A (100)-oriented surface of tetragonal CoGa₂ (I4/mmm) (5.9 Å film) was studied in DFT (PBEsol), where its density of electronic states g(E) within roughly 0.2 eV on either side of the Fermi level equals 0.649 states/eV per atom.
Within r2SCAN meta-GGA, a (010)-oriented surface of orthorhombic CoAsS (Pmn2₁) (4.5 Å film) is found to have a density of electronic states g(E) within roughly 0.2 eV on either side of the Fermi level of 0.509 states/eV per atom.
A (100)-oriented surface of tetragonal LaScPt₂Zn (I4̄m2) (6.1 Å film) was studied in HSE06 hybrid DFT, where its density of electronic states g(E) within roughly 0.2 eV on either side of the Fermi level equals 0.446 states/eV per atom.
A (110)-oriented surface of tetragonal La₂AuGe (P4/mmm) (5.1 Å film) was studied in r2SCAN meta-GGA, where its density of electronic states g(E) within roughly 0.2 eV on either side of the Fermi level equals 0.982 states/eV per atom.